{"compound": "monoclinic HfO2", "space_group": "P21/c", "system": "Si on Hf's site next to interstitial Cu, charge 0, spin 1/2, about C1 symmetry, nucleus: O with 3 Hf at 2.04 to 2.21 Å and 1 Cu at 2.22 Å, 2.22 Å from the atom with the most spin", "method": "r²SCAN on HSE06 geometries", "remark": "in a test radical the isotropic part was over 25% off the all-electron value", "isotropic hyperfine interaction with the oxygen-17 nucleus [MHz]": -30.7, "electron–nuclear dipolar coupling constant T for ¹⁷O (A∥ = A_iso + 2T) [MHz]": -4.50}